Calculated properties

F6NbZr [No. 225], substitutional tantalum impurity at the zirconium site, 1 of 4 replaced; DFT (r2SCAN); lattice parameter a: 8.286 angstrom; average distance from the dopant site to its 6 nearest neighbors: 2.030 angstrom; relative change in volume per atom: -0.999 %